Within r2SCAN meta-GGA, Co4Fe3Ti (Im-3m) is found to have a magnetic moment of 1.83 Bohr magnetons per atom.
FeCuO2F (Pnma) was studied in r2SCAN meta-GGA, where its ρ equals 5.30 g cm⁻³, its decomposition energy ΔE_d (compound minus competing phases) equals 106 meV atom⁻¹ and its cohesive energy of the solid equals 4.48 eV atom⁻¹.
In2Ca3As4 (Pnnm) was studied in r2SCAN meta-GGA, where its atomic volume equals 25.9 Å3/atom.
SrGa2Se4 (strontium selenogallate) (Cccm) was studied in r²SCAN+D3, where its magnetic moment equals 0.00 Bohr magnetons per atom.